According to r²SCAN+rVV10, a free-standing (001) film of 6 cation layers cut from polar orthorhombic (Pca21) ZrO2 (polar axis c, at +1.5% biaxial strain, bare, faces named by its polarization as cut) (remark: not checked against measurements; the film left that phase as it relaxed, and what it became depends on the search) has a half the slab's total excess 2D stress along the 5.14 Å lattice vector (tensile positive) of -7.08 N/m, a half the slab's total excess 2D stress perpendicular to the 5.14 Å lattice vector (tensile positive) of -4.54 N/m and an excess shear stress abs(σ$_{12}$) per slab surface (axis 1 along the 5.14 Å lattice vector) of 0.01 N/m.